Simulation summary

[DFT-HSE06] Al/H co-substituted tetragonal Hf0.5Zr0.5O2 of space group P42/nmc, with Al on 3.12% of cation sites and H on 1.56% of anion sites, stress-free, one quasi-random Zr16Hf15AlO63H cell (remark: the same calculation in r2SCAN+rVV10 missed its lab check; the tetragonal cell is distorted, and is tetragonal only on average; the cell is held, and may deform if free; functionals disagree widely): mean strain-clamped static permittivity, electronic plus ionic = 30.0, minimum principal value of the static relative permittivity tensor at fixed strain = 18.1, middle eigenvalue of the static dielectric tensor at fixed strain = 35.1, highest principal component of the static clamped-strain permittivity = 36.8